DFT results

An O atom (bonded to 1 In, 1 Ga and 1 Zn; 2.12 Å from the defect) at an O vacancy (charge +2; the missing O was bonded to 1 Ga and 2 Zn; nearest metals Ga at 2.0 Å, Zn at 2.1 Å, Zn at 2.7 Å, Ga at 3.1 Å and Ga at 3.1 Å) in InGaZnO₄ quenched into the amorphous state at 3 K ps⁻¹ was studied in r2SCAN (remark: such values missed their lab check; a learned potential made the glass; the structure isn't a minimum in HSE06; includes a lasting rearrangement of the glass), where its C_Q (e²qQ/h) of ¹⁷O equals 4.83 MHz and its asymmetry parameter of the nuclear quadrupole interaction equals 0.31.

An O atom (bonded to 2 In and 1 Ga; 2.86 Å from the defect) at interstitial H (charge -1; as H on metal; nearest metals In at 2.0 Å, In at 2.1 Å, In at 2.3 Å, Zn at 2.8 Å and Ga at 3.4 Å) in non-crystalline In–Ga–Zn oxide with [In]:[Ga]:[Zn] = 5:1:3 was studied in r2SCAN (remark: such values missed their lab check; a learned potential made the glass; usually not the lowest form at this charge), where its C_Q (e²qQ/h) of ¹⁷O equals 5.34 MHz and its asymmetry parameter of the nuclear quadrupole interaction equals 0.51.

Within r2SCAN, an O atom (bonded to 1 In, 1 Ga and 2 Zn; 3.80 Å from the defect) at interstitial H (charge -1; as a hydroxyl; nearest metals Zn at 2.5 Å, Zn at 2.5 Å, Zn at 2.5 Å, Ga at 3.2 Å and Ga at 3.2 Å) in non-crystalline In–Ga–Zn oxide with [In]:[Ga]:[Zn] = 1:2:1 (remark: such values missed their lab check; a learned potential made the glass; metals trap two of the electrons, and in HSE06 such forms are almost never as stable as charge +1; includes a lasting rearrangement of the glass) is found to have a C_Q (e²qQ/h) of ¹⁷O of -2.86 MHz and an asymmetry parameter of the nuclear quadrupole interaction of 0.45.

An O atom (bonded to 4 In; 3.51 Å from the defect) at an O vacancy (charge +2; the missing O was bonded to 4 In; nearest metals In at 2.1 Å, In at 2.2 Å, In at 2.4 Å, In at 2.8 Å and In at 3.6 Å) in a-In-Zn-O (cation ratio In:Zn = 5:1) was studied in HSE06 on r2SCAN geometries (remark: such values missed their lab check; a learned potential made the glass), where its C_Q (e²qQ/h) of ¹⁷O equals 2.57 MHz.

An O atom (bonded to 1 In and 2 Ga; 1.79 Å from the defect) at interstitial H (charge +1; as a hydroxyl; nearest metals Ga at 2.3 Å, Zn at 2.5 Å, In at 2.5 Å, Ga at 2.6 Å and Zn at 2.9 Å) in non-crystalline In–Ga–Zn oxide with [In]:[Ga]:[Zn] = 2:1:2 was studied in r2SCAN (remark: such values missed their lab check; a learned potential made the glass), where its C_Q (e²qQ/h) of ¹⁷O equals 4.33 MHz and its asymmetry parameter of the nuclear quadrupole interaction equals 0.51.

Within LAK on r2SCAN geometries, an O atom (bonded to 1 Ga and 3 Zn; 3.92 Å from the defect) at interstitial H (charge -1; as a hydroxyl; nearest metals Zn at 2.3 Å, In at 2.6 Å, Ga at 2.7 Å, In at 2.8 Å and Ga at 2.8 Å) in non-crystalline In–Ga–Zn oxide with [In]:[Ga]:[Zn] = 1:1:4 (remark: such values missed their lab check; a learned potential made the glass; it may ionize in a larger cell; metals trap two of the electrons, and in HSE06 such forms are almost never as stable as charge +1; the sign means little, as η is near 1) is found to have a C_Q (e²qQ/h) of ¹⁷O of -3.24 MHz.

Within LAK on r2SCAN geometries, an O atom (bonded to 2 In and 1 Ga; to 3 In and 1 Ga without the defect; 3.72 Å from the defect) at interstitial H (charge +1; as a hydroxyl; nearest metals In at 2.5 Å, In at 2.7 Å, In at 2.7 Å, In at 2.9 Å and In at 3.2 Å) in a-In-Ga-O (cation ratio In:Ga = 3:1) (remark: such values missed their lab check; a learned potential made the glass) is found to have a C_Q (e²qQ/h) of ¹⁷O of 5.51 MHz.

Within r2SCAN, an O atom (bonded to 2 In and 2 Zn; 3.66 Å from the defect) at interstitial H (charge -1; as H on metal; nearest metals In at 1.9 Å, Zn at 1.9 Å, Zn at 3.0 Å, In at 3.1 Å and In at 3.3 Å) in non-crystalline In–Ga–Zn oxide with [In]:[Ga]:[Zn] = 5:1:6 (remark: such values missed their lab check; a learned potential made the glass; usually not the lowest form at this charge) is found to have a C_Q (e²qQ/h) of ¹⁷O of 2.55 MHz and an asymmetry parameter of the nuclear quadrupole interaction of 0.41.

An O atom (bonded to 4 Zn; 2.51 Å from the defect) at an O vacancy holding two H (charge 0; as two H on metals; the missing O was bonded to 1 Ga and 3 Zn; nearest metals Ga at 1.9 Å, Zn at 2.0 Å, Zn at 2.0 Å, Zn at 2.3 Å and Ga at 3.4 Å) in amorphous In-Ga-Zn oxide (In:Ga:Zn = 1:3:6) was studied in r2SCAN (remark: such values missed their lab check; a learned potential made the glass), where its C_Q (e²qQ/h) of ¹⁷O equals -3.06 MHz and its asymmetry parameter of the nuclear quadrupole interaction equals 0.51.

Within LAK on r2SCAN geometries, an O atom (bonded to 3 In and 1 Ga; 2.59 Å from the defect) at interstitial H (charge -1; as a hydroxyl; nearest metals Ga at 2.4 Å, In at 2.4 Å, Ga at 2.4 Å, In at 2.7 Å and Ga at 2.7 Å) in a-In-Ga-O (cation ratio In:Ga = 2:1) (remark: such values missed their lab check; a learned potential made the glass; the structure isn't a minimum in HSE06; metals trap two of the electrons, and in HSE06 such forms are almost never as stable as charge +1; the sign means little, as η is near 1) is found to have a C_Q (e²qQ/h) of ¹⁷O of -3.11 MHz.

An O atom (bonded to 2 In and 1 Ga; 2.28 Å from the defect) at interstitial H (charge +1; as a hydroxyl; nearest metals In at 2.5 Å, In at 2.7 Å, Ga at 2.7 Å, In at 2.8 Å and In at 2.9 Å) in amorphous In-Ga-Zn oxide (In:Ga:Zn = 10:1:1) was studied in r2SCAN (remark: such values missed their lab check; a learned potential made the glass; includes a lasting rearrangement of the glass), where its C_Q (e²qQ/h) of ¹⁷O equals 4.95 MHz and its asymmetry parameter of the nuclear quadrupole interaction equals 0.23.

An O atom (bonded to 2 In and 2 Zn at 1.98 to 2.09 Å) in a-In-Zn-O (cation ratio In:Zn = 1:2) (defect-free, quenched sample 2) was studied in HSE06 on r2SCAN geometries (remark: such values missed their lab check; a learned potential made the glass), where its C_Q (e²qQ/h) of ¹⁷O equals 2.15 MHz.